Computed values

a-SiO2 (4.1 OH/nm²), band of the bend of OH bonded to Si (mixed with the Si-O stretch of OH bonded to Si; motion of the slab's own bonds; the lower in wavenumber of 2 such; one mode per cell) at the reacting site before the step O-H* + SiMe3Cl → O-SiMe2Cl* + CH4, 1.5 nm² supercell / rev-vdW-DF2 (remark: such values missed their lab check in r2SCAN+rVV10; one small patch, and a learned potential made the glass; less sure, as it couples to atoms that were held) / harmonic vibrational wavenumber ν̃ 817 cm^-1
Si-site C at the Σ11 symmetric tilt grain boundary with (113) boundary plane and [1-10] tilt axis in fluorite CoSi2, solute swapped for a Si atom 2.1 Å from the plane of the boundary, one per 0.94 nm² of boundary area / DFT-r2SCAN (remark: not checked against measurements) / E_seg vs. substitutional solute in bulk CoSi2 (E_seg < 0: segregation favored) -0.19 eV
Si(100)-(2×1):H with H–Si–Si–H dimers, C atom (in C8H11O2Si; bonded to H and 2 C; one of 5 alike) of the adsorbed product of the step Si-H* + SiPh(OMe)3 → Si-SiPh(OMe)2* + MeOH, coverage = 0.85/nm2 / PBEsol ΔSCF on r2SCAN+rVV10 geometries (remark: its lab check passed, but had no case like this; the product may have lower forms; less sure, as electrons probably drifted into a level that the hole pulls down) / C 1s core-level binding energy (CLBE, from the surface's pre-adsorption vacuum level, aligned to one measured peak) 289.31 eV
clean Ru(0001), ordered monolayer of the phosphonic acid C8H19O3P (R-PO(OH)2 → RPO3H* + ½ H2, R = octyl), Γ = 3.97 molecules nm⁻², 1/cell / r2SCAN+rVV10 on rev-vdW-DF2 geometries (remark: not checked against measurements) / reaction energy per molecule relative to the uncoated surface and gas-phase molecules (negative = favorable) -2.93 eV / work function of the bare surface 5.17 eV
amorphous In-Ga-Zn oxide (In:Ga:Zn = 2:2:1), O atom (bonded to 1 In, 2 Ga and 1 Zn at 1.86 to 2.57 Å), defect-free, quenched sample 8 / DFT-r2SCAN (remark: such values missed their lab check; a learned potential made the glass) / nuclear quadrupole coupling constant C_Q of ¹⁷O 3.96 MHz / quadrupolar asymmetry parameter ηQ 0.44
reaction HfH3(SH)(g) + e⁻ → HfH2(SH)⁺(g) + H⁻(g) + e⁻ / ωB97M-V//ωB97X-D3(BJ) (remark: not checked against measurements) / reaction threshold energy from thermochemistry at 0 K 9.73 eV
amorphous ternary oxide containing indium and zinc in a mole ratio of 1 to 1, O atom (bonded to 3 In; to 3 In and 1 Zn without the defect; 2.60 Å from the defect) at an O vacancy (charge +2; the missing O was bonded to 4 In; nearest metals In at 2.1 Å, In at 2.3 Å, In at 2.6 Å, In at 2.7 Å and Zn at 3.0 Å) / HSE06 on r2SCAN geometries (remark: such values missed their lab check; a learned potential made the glass; includes a lasting rearrangement of the glass) / nuclear quadrupole coupling constant C_Q of ¹⁷O 3.38 MHz
STHs (O-O peroxide defect, q = +2) in a-In-Ga-O (In/Ga = 2/1), arithmetic mean over sites at the VB maximum / DFT-HSE06 (remark: a learned potential made the glass; not checked against measurements, and a related check on crystals missed) / (2+/0) transition level below the conduction band 1.28 eV / (2+/0) transition level above the valence band 1.16 eV
4H-silicon carbide, silicon–carbon divacancy, 4H polytype, charge -1, spin 1/2, on the quasi-cubic site of C and the quasi-cubic site of Si, about Cs symmetry, nucleus: C with 4 Si at 1.88 to 1.90 Å, 2.93 Å from the atom with the most spin, mean of 2 alike / r2SCAN on HSE06 geometries (remark: in a test radical the isotropic part was over 25% off the all-electron value) / ¹³C isotropic hyperfine parameter a_iso 16.6 MHz / dipolar ¹³C hyperfine coupling constant T (A∥ = a_iso + 2T) 4.49 MHz
SiHCl2(a) → SiHCl(a) + Cl(a) on the Ir(111) facet / harmonic transition-state theory on optB88-vdW//rev-vdW-DF2 (remark: the same calculation in rev-vdW-DF2 missed its lab check on barriers) / log10 kf(200 °C) in s⁻¹ 8.4 / log10 kf(300 °C) in s⁻¹ 9.1 / log10 kf(400 °C) in s⁻¹ 9.6 / log10 of the site-normalized backward rate constant in s⁻¹ at unit coverages, 300 °C 6.7
a-InGaZnO4, O atom (bonded to 1 In, 1 Ga and 1 Zn at 1.80 to 2.13 Å), sample 7, generated by quenching, no defect introduced / DFT-r2SCAN (remark: such values missed their lab check; a learned potential made the glass) / nuclear quadrupole coupling constant C_Q of ¹⁷O 4.26 MHz / quadrupolar asymmetry parameter ηQ 0.86
gas-phase reaction Ge(OSiMe3)4 → Ge(OSiMe3)3 + OSiMe3 / a collision-limit estimate on ωB97M-V//PBE0-D3(BJ) (remark: not checked against measurements) / upper bound on log10(k∞/s⁻¹) at 200 °C -30.9 / upper bound on log10(k∞/s⁻¹) at 300 °C -21.9 / upper bound on log10(k∞/s⁻¹) at 400 °C -15.5
gaseous MoO, name: molybdenum monoxide / B2GP-PLYP-D3(BJ)//ωB97X-D3(BJ) (remark: not checked against measurements; a ground state's spin is unsure) / EA_adiab 1.05 eV / vertical electron detachment energy of the anion 1.06 eV
electron-impact fragmentation of InH(OH) gas into the positive ion InH⁺ and the negative ion OH⁻ / r2SCAN-D4//ωB97X-D3(BJ) (remark: not checked against measurements) / reaction threshold energy from thermochemistry at 0 K 8.83 eV
Ru(cyclo[CH2CHCHCHCHCH])(C6H6) adsorbed on Ru/Si-terminated CsCl-type RuSi(110) / r2SCAN+rVV10//rev-vdW-DF2 (remark: the same calculation in rev-vdW-DF2 missed its lab check) / energy of formation from Ru(s), CH4(g) and H2(g) 14.03 eV
Mo(O)H⁻(g) → MoH⁻(g) + O(g) / ωB97M-V//ωB97X-D3(BJ) (remark: not checked against measurements; a ground state's spin is unsure) / dissociation energy at 0 K 6.46 eV